Computed values

Formula & Symmetry & Theory & Longitudinal acoustic velocity (polycrystalline average) [km s⁻¹] & v$_t$ (polycrystal) [km s⁻¹] & Elastic Debye temperature θ$_D$ [K] \\
\hline
cubic LiCdBi & #216 & GGA-PBEsol & 2.953 & 1.582 & 177.1 \\
Cu6SnWSeS7 & R3m & GGA-PBEsol & 4.302 & 2.150 & 265.7 \\
cubic Ba$_4$Pt & #221 & SevenNet-0 (machine-learned potential) & 2.272 & 0.959 & 86.13 \\
cubic AgPbSb & #216 & r²SCAN & 2.989 & 1.293 & 144.0 \\
orthorhombic ZrTi$_5$AgIn & #25 & GGA-PBEsol & 5.509 & 3.008 & 384.6 \\
cubic La$_4$Pd$_3$PtBi$_4$ & #215 & GGA-PBEsol & 3.634 & 1.918 & 213.4 \\
Ta4V4Al3Sn & P2/m & GGA-PBEsol & 5.618 & 3.161 & 419.1 \\
monoclinic Ga$_4$AlAs$_3$N$_2$ & #5 & GGA-PBEsol & 5.721 & 3.243 & 416.8 \\
monoclinic MgZnSi$_2$Sb$_2$P$_2$ & #5 & GGA-PBEsol & 5.098 & 2.778 & 321.5 \\
cubic ordered Al$_{0.75}$In$_{0.25}$Se & #221 & GGA-PBEsol & 4.309 & 1.950 & 236.9 \\
monoclinic CoCu$_2$ & #12 & GGA-PBEsol & 5.407 & 2.691 & 403.3 \\
Ti2Ir2Rh3Pt & Fmmm & HSE & 6.028 & 3.506 & 480.4 \\
cubic HfRuFeAl & #216 & PET-OMat-S (machine-learned potential) & 5.169 & 2.754 & 375.0 \\
monoclinic Ca$_3$Pd$_6$Sn$_2$Pb & #12 & r²SCAN & 3.340 & 1.904 & 227.1 \\
half-Heusler HfCoBi & - & PET-OMAD-S (machine-learned potential) & 4.123 & 2.269 & 281.9 \\
cubic NaLaOsH$_6$ & #216 & PET-MAD-S 1.6 (machine-learned potential) & 4.218 & 2.418 & 362.4 \\